Calculated properties

We ran SevenNet-l3i5+D3(BJ) (machine-learned potential) on ScPdP (F-43m) and found that its ΔHf is -1.0 eV per atom.
When BaSr2As2 (P-3m1) is calculated with PBEsol+D3, the ΔHf is -1.2 eV per atom.
When La4Sb3As (Pm-3m) is calculated with rev-vdW-DF2 (remark: doubtful: it includes the strain energy of another functional's geometry), the ΔHf is -1.3 eV per atom.
When NbOI2 (C2/m) is calculated with LDA (remark: doubtful: it includes the strain energy of another functional's geometry), the ΔHf is -1.7 eV per atom.
We ran r2SCAN on Mg2BeHgZn2Te4S2 (P1) and found that its ΔHf is -0.8 eV per atom.
When BaCu2P4 (I4/mmm) is calculated with PBEsol, the ΔHf is -0.5 eV per atom.
When YAgAu2 (P4/mmm) is calculated with PBEsol, the ΔHf is -0.5 eV per atom.
When MgHg2Zn2O5 (R3m) is calculated with LDA (remark: doubtful: it includes the strain energy of another functional's geometry), the ΔHf is -1.3 eV per atom.
When CdLu3N (Pm-3m) is calculated with MACE-MPA-0 (machine-learned potential), the ΔHf is -0.9 eV per atom.
We ran r2SCAN on SrIn5 (P6/mmm) and found that its ΔHf is -0.3 eV per atom.
We ran PBEsol on MnNiAl (P4/nmm) and found that its ΔHf is -0.4 eV per atom.
When Al2In2NAsSb2 (Fmm2) is calculated with MACE-MPA-0 (machine-learned potential) (remark: doubtful: it relaxed to a cell whose proportions differ from the given one's by over 8%), the ΔHf is -0.2 eV per atom.
We ran PBEsol on YScAu4 (C2/m) and found that its ΔHf is -0.9 eV per atom.
We ran PBEsol on Zr6Ti4AgPd (I4/mmm) and found that its ΔHf is -0.1 eV per atom.
When Mg2Cu3Sb (R-3m) is calculated with HSE06, the ΔHf is -0.1 eV per atom.
When hexagonal ZrO is calculated with SevenNet-0 (machine-learned potential), the ΔHf is -2.5 eV per atom.